Computed values

Within LAK on r²SCAN geometries, an In atom (bonded to 6 O; 3.40 Å from the defect) at an O vacancy with two H 4.1 and 4.2 Å away (charge 0; as two H on metals; the missing O was bonded to 4 In; the metals nearest to the vacant site are In at 2.3 Å, In at 2.6 Å, In at 2.6 Å, In at 2.8 Å and Zn at 3.0 Å) in non-crystalline In-Zn oxide of metal composition In:Zn = 1:2 (remark: such values missed their lab check, which had only other elements; a learned potential made the glass) is found to have a ¹¹⁵In quadrupolar coupling constant C_Q of 286 MHz.

Within r²SCAN-D4/SMD//B3LYP-D4, the wet-etch step in which aqueous OH⁻ breaks the Al-N bond of the AlN cluster model AlF2(H2O)-NHAl(OH)2(H2O) (3 further explicit waters, etchant at 1 mol/L, hydrolysis) (remark: this method missed its lab check; the metal has fewer neighbors than in many solids, so may react far more easily than its film; the metal may hold too few waters; ωB97M-V's barriers on metals are below measured ones; forms with a further bridge, which can be much lower, were left out) is found to have a largest free energy barrier at 25 °C measured from the reactants or any preceding minimum of 39.2 kJ mol⁻¹ and a log10 of the pseudo-first-order Eyring rate constant per bond in s⁻¹ at 25 °C and 1 mol/L etchant of 5.9.

interstitial O near the interface of Al2O3 on cation-terminated In0.5Ga0.5As(001) (6.0 Å into the In0.5Ga0.5As from interface 2, the lower cation-terminated (001) face of In0.5Ga0.5As against Al2O3, bonded to 1 As + 1 Ga + 1 In at charge +2, bonded to 2 Ga + 2 In at charge -2) was studied in HSE06 (remark: one site in one model; its depth differs with its charge), where its total spin magnetisation in charge state +1 equals 1 μB, its shortest interatomic distance from the O atom to a bonded neighbour, As, charge state +1 equals 1.800 Å, its Q(O) from IAO analysis, charge state +1 equals -0.75 e and its max. Hirshfeld spin per atom (As, q = +1) equals 0.66 μB.

Within PBEsol on HSE06 geometries, a Cu(Y) center in cubic O3Y2 (charge -1, spin 1/2, on the Y site with 6 O at a mean 2.28 Å, about C1 symmetry, nucleus: Y with 6 O at 2.24 to 2.37 Å, 3.33 Å from the atom with the most spin) (remark: hardly checked against measurements for such a metal; the isotropic part lacks core polarization) is found to have an isotropic hyperfine constant a of yttrium-89 of 1.53 MHz and an anisotropic ⁸⁹Y hyperfine parameter b (A∥ = a + 2b) of -0.30 MHz.

Within HSE06, oxygen interstitial (O_i) in low-density amorphous InGaZnO4, density 5.53 g/cc (at a site where it rests at charge 0 as a peroxide ion, with O bonded to Zn at 2.06 Å, Ga at 2.28 Å, In at 2.38 Å, and O bonded to Zn at 2.01 Å, In at 2.19 Å) (remark: a learned potential made the glass; not checked against measurements, and a related check on crystals missed; a single hole may be bound too weakly; one site in one model) is found to have an effective correlation energy U of -0.10 eV.

Within rev-vdW-DF2, I/NbSi2(10-12) (adatom, Si-terminated surface, preadsorbed Cl at 9.1 nm⁻²) (1.53 nm² cell) (remark: this method missed its lab check on clean surfaces; the surface itself rearranges; the layer rearranges into a higher form than its reference, and a lower one may exist; the layer has a lower arrangement that the search missed; the search may have missed a lower arrangement of the layer; may include a further rebuilding of the surface) is found to have an adsorption energy E_ads (negative = bound) of -1.74 eV and a change in E_ads with respect to the pristine surface (positive = less strongly bound) of 1.07 eV.

An O atom (bonded to 3 In and 2 Zn; 2.65 Å from the defect) at an O vacancy (charge +2; the missing O was bonded to 1 In, 1 Ga and 2 Zn; nearest metals Zn at 1.9 Å, Zn at 2.2 Å, Ga at 2.4 Å, In at 2.6 Å and Zn at 3.1 Å) in amorphous mixed oxide of indium, gallium and zinc in the atomic proportions 5:1:6 was studied in r²SCAN (remark: not checked against measurements; a learned potential made the glass; without the cell's charged background, about 0.2 eV higher per unit of positive charge; with the core hole its sign may differ), where its initial-state oxygen 1s core-electron binding energy minus its mean value in the film without defects equals -0.03 eV and its defect-induced initial-state shift in the O 1s binding energy of the same atom equals 0.25 eV.

Within r²SCAN, Y on Hf's site next to interstitial Cu in monoclinic HfO2 (space group P21/c) (charge +2) is found to have a Bader charge of one O atom 3.1 Å from the defect center (lower value of the 2 types at that distance) of -1.36 e, a mean net Bader charge of 2 oxygen atoms located 3.1 Å from the center of the defect (algebraically higher of 2 site types there) of -1.17 e, a net Bader charge of one hafnium atom located 3.2 Å from the centre of the defect of 2.61 e, a net Bader charge of one oxygen atom located 3.4 Å from the centre of the defect of -1.36 e, a net Bader charge of one oxygen atom located 3.6 Å from the centre of the defect of -1.36 e and a net Bader charge of one oxygen atom located 4.1 Å from the centre of the defect of -1.34 e.

Within r²SCAN+rVV10, the band of the O-H stretch of hydrogen-bonded OH bonded to two Al (the lower in wavenumber of 2 such; one mode per cell) at the reacting site after the step O-H* + O-HfCl3* → (O)2HfCl2* + HCl (earlier: HfCl4 binds at O-H and loses Cl as HCl) on hydroxylated (0001) surface of α-Al2O3 at a bridging OH coverage of 15.3 nm⁻² (1.4 nm² cell) (remark: such values missed their lab check in r2SCAN+rVV10; the product may have lower forms) is found to have a wave number (harmonic) of 3608 cm-1 and a harmonic wavenumber ν̃ of the deuterated analogue (D instead of H) of 2628 cm-1.

Within r²SCAN, the interstitial-interstitial C–O complex in hexagonal Ru (space group P63/mmc) (96-site supercell, 3.16 Å apart, sharing 1 host neighbour, C beside 6 Ru, O beside 4 Ru) is found to have a change in total relaxation volume on association of the two defects of 0.4 Å³, a largest displacement among the host lattice atoms of 0.35 Å, a net Bader charge of carbon of -0.83 e, a d_min(C-Ru) of 1.93 Å, a net Bader charge of oxygen of -0.96 e and a d_min(O-Ru) of 1.87 Å.

Within rev-vdW-DF2//r²SCAN+rVV10, the etch step *InCl + HCl(g) → *InCl-Cl + H (on 1 As) (HCl splitting its H-Cl bond; once the site has reacted with 1 HCl) on clean In0.5Ga0.5As(110) surface (1.46 nm² cell) (remark: not checked against measurements; a higher saddle may lie on the way; the alloy is an ordered stand-in; the saddle covers only a later part of the step) is found to have a ΔE‡ relative to the adsorbed reactants of 0.20 eV and a TS energy relative to isolated reactants of -0.39 eV.

Within HSE06 at r²SCAN's lattice, F on O's site next to a vacancy of Hf in HfSiO4 (space group I41/amd) (charge -1, C1 symmetry) is found to have a F–Si bond length at the defect of 1.609 Å and a d(O–O) at the defect of 1.448 Å.

The reaction OH(surface) + HBr(g) → Br(surface) + H2O(g) on Br-for-OH exchanged AlN(10-10) at 4.3 per nm², with one OH on each top Al and one H on each top N before the exchange (0.93 nm² cell) was studied in r²SCAN+rVV10 (remark: not checked against measurements; the starting surface has a lower form), where its average reaction energy from zero to this coverage equals -0.01 eV and its mean energy of reaction for raising the coverage from 2.2 per nm² to this value equals 0.13 eV.

An O atom (bonded to 2 Ga and 2 Zn; 3.13 Å from the defect) at an O vacancy holding two H (charge +2; as one H on metal and a hydroxyl; the missing O was bonded to 1 Ga and 3 Zn; nearest metals Zn at 1.8 Å, Zn at 1.9 Å, Ga at 2.2 Å, Zn at 2.9 Å and Ga at 3.3 Å) in amorphous mixed oxide of indium, gallium and zinc in the atomic proportions 1:3:2 was studied in r²SCAN (remark: not checked against measurements; a learned potential made the glass; without the cell's charged background, about 0.2 eV higher per unit of positive charge; with the core hole its sign may differ), where its initial-state oxygen 1s core-electron binding energy minus its mean value in the film without defects equals 0.96 eV and its defect-induced initial-state shift in the O 1s binding energy of the same atom equals -0.02 eV.

The reaction Si-O + H2 → Si-H + H-O of one molecule with one Si-O bond in vitreous Al2SiO5 (at one 1.61 Å bond picked as typical, with the attacked Si bonded to 4 O, and the leaving O to 2 Si at an angle of 144° to the bond, before the molecule comes) was studied in r²SCAN+rVV10 (remark: a learned potential made the glass), where its q_Bader(attacked Si) equals 3.25 e and its net Bader charge on the departing O equals -1.64 e.

Within HSE06, the (In(Ge)–Al(Ge)) defect complex in diamond-cubic Ge (net spin 0 μB at charge 0 and 1 μB at charge -1) (remark: the pair isn't bound at some charges; such values missed their lab check) is found to have a lattice relaxation energy in charge state 0, starting from the relaxed structure of charge state -1 of 0.09 eV, a mean number of phonons emitted (Huang–Rhys factor) on relaxing in charge state 0 from the charge -1 geometry of 6.0, an effective mode energy in charge state 0, one-dimensional 0/-1 configuration coordinate of 14 meV, a lattice relaxation energy in charge state -1, starting from the relaxed structure of charge state 0 of 0.15 eV, a mean number of phonons emitted (Huang–Rhys factor) on relaxing in charge state -1 from the charge 0 geometry of 7.7 and an effective mode energy in charge state -1, one-dimensional 0/-1 configuration coordinate of 19 meV.

A Zn atom (bonded to 4 O; 3.11 Å from the defect) at two interstitial H from a split H2 (charge 0; as one H on metal and a hydroxyl; the metals nearest to either H are Zn at 1.7 Å, Zn at 1.7 Å, Zn at 2.3 Å, Zn at 2.4 Å and Zn at 2.6 Å) in non-crystalline In-Zn oxide of metal composition In:Zn = 1:5 was studied in HSE06 on r²SCAN geometries (remark: such values missed their lab check; a learned potential made the glass), where its ⁶⁷Zn quadrupolar coupling constant C_Q equals 21.6 MHz.

Within LAK with a full core hole on r²SCAN geometries, an O atom (neighbours Zn at 2.10 Å (which has 5 O), In at 2.20 Å (5 O), In at 2.27 Å (5 O), In at 2.33 Å (6 O); 2.66 Å from the defect) at an O vacancy (charge +2; the missing O was bonded to 2 In and 2 Zn; nearest metals Zn at 2.5 Å, Zn at 2.5 Å, In at 2.5 Å, In at 3.0 Å and Zn at 3.1 Å) in amorphous mixed oxide of indium, gallium and zinc in the atomic proportions 2:1:3 (remark: such values missed their lab check; a learned potential made the glass) is found to have an E_onset(with defect) − E_onset(without defect) for the same atom's O K-edge absorption of -0.61 eV and an O K-edge absorption centroid shift relative to the same atom without the defect of -0.49 eV.

An F atom (in FN; bonded to N) of reacted NF3 (split into FN (on Pt) and 2 × F (on Pt)) on Pt(111) (clean surface) (coverage 0.94 per nm²) was studied in PBEsol ΔSCF on r²SCAN+rVV10 geometries (remark: not checked against measurements; other products may be lower), where its ΔBE(F 1s) vs. F bonded to N in NF3(g) (adsorbate-free surface work function Φ added) equals -4.00 eV.

Within r²SCAN+rVV10, rearranged bare C54-TiSi2(001) carrying 11.5 adsorbed Br per nm² (1.57 nm² cell) (remark: a rebuilt layer, which a real surface needn't reach; from a provisional projection) is found to have a mean ICOHP of the intact back bonds to Si, Ti before the modification (surface Si bonded to 1 Br of the added atoms) of -3.21 eV and a mean ICOHP of the intact back bonds to Si, Ti after the modification (surface Si bonded to 1 Br of the added atoms) of -2.29 eV.

Within r²SCAN+rVV10, the band of the rock of CH3 bonded to N (mixed with the antisymmetric N-C stretch of CH3 bonded to N; the 3rd highest in wavenumber of 3 such; 6 modes per cell) at the reacting site after the step Si-H* + Hf(NMe2)4 → Si-Hf(NMe2)3* + HNMe2 on 4H-SiC(0001), with one H on each top Si atom (1.0 nm² cell) (remark: the product may have lower forms) is found to have an intensity-weighted band center in the harmonic approximation of 1073 cm-1 and a harmonic wavenumber ν̃ of the deuterated analogue (D instead of H) of 828 cm-1.

Within RPBE//r²SCAN+rVV10, the etch step *GeF + HF(g) → *GeF-F + H (on 1 O) (HF splitting its H-F bond) on rutile-type GeO2(110) bearing 5.6 terminal F/nm² and 5.6 bridging F/nm² after fluorination (1.07 nm² cell) (remark: not checked against measurements; other bonds change too; sensitive to the slab's thickness) is found to have a ΔE‡ relative to the adsorbed reactants of 1.97 eV, a TS energy relative to isolated reactants of 1.96 eV and a ΔE‡_rev of 0.77 eV.

Within PBEsol ΔSCF on HSE06 geometries, an N atom (bonded to 3 Si at 1.70 to 1.76 Å; 2.9 Å from the defect's centre; 6.2 Å into the amorphous Si3N4 from the other interface) at an N vacancy (charge 0; spin moment 1 μB; 6.2 Å into the amorphous Si3N4 from the interface) in a stack of Si3N4 with an overlayer of SiO2 (remark: atoms' shifts narrowly missed their lab check; one small model of the interface) is found to have a N 1s binding-energy shift excluding final-state screening, vs. the same atom with no defect of -0.27 eV and a contribution of final-state screening to the nitrogen 1s XPS shift compared with the same atom without the defect of -0.05 eV.

Within HISS, the (Vac(Ga)–Ca(Ga)) defect complex in beta-Ga2O3 (on the Ga site with 4 O neighbours at a mean 1.84 Å and the Ga site with 6 O neighbours at a mean 2.00 Å, net spin 1 μB at charge +1 and 2 μB at charge 0) (remark: the same atoms are lower as another defect; the spin is unsure; may be a broken-symmetry spin state; such values missed their lab check) is found to have a vertical emission energy for radiative capture of an electron by the defect in charge state +1 of 2.18 eV and a vertical optical ionization energy, electron to the conduction band, initial charge state 0 of 5.11 eV.